{"formula": "Hg₂Al₃GaSe₄Te₄", "sg": "C2", "xc": "r2SCAN", "atomic volume [Å³ per atom]": 29.6}
{"formula": "Mo₄GaGeC₂", "sg": "P-6m2", "xc": "PET-OMAD-S (machine-learned potential)", "atomic volume [Å³ per atom]": 13.0}